Calculations on an m-ZrO$_2$ ($\bar{1}$11) slab in vacuum (P21/c, 6 cation layers) (with 2 H2O taken up on each face, doped with 2 Y for Zr and 1 O vacancy per 44 Å² cell, dopants in the second cation layer) with r²SCAN on r²SCAN+rVV10 geometries (remark: the same calculation in r2SCAN+rVV10 missed its lab check) yield an E$_{seg}$(Y) relative to the slab's central layers (negative means segregation is preferred) of -0.208 eV per Y.